r²SCAN with spin–orbit coupling run on C₁₂H₈FeN₁₀ (C2/m, no. 12), free carriers (electrons) (remark: The undoped crystal's own electrons and holes change the coefficient by 10 μV/K or more up to 10¹⁸ per cm³ at 900 K, and the second set's often at heavier doping and lower temperature too. Those values hang on the gap, and on giving electrons and holes the same relaxation time. r2SCAN usually makes a gap too narrow. HSE06 gives these bands a gap of 2.90 eV; The electrons are so heavy that they may hop rather than move in bands, which the calculation assumes) finished: (PF/τ)_max (300 K) = 6.5 ×10¹⁰ W/(m K² s), (PF/τ)_max (600 K) = 6.1 ×10¹⁰ W/(m K² s), (PF/τ)_max (900 K) = 5.3 ×10¹⁰ W/(m K² s)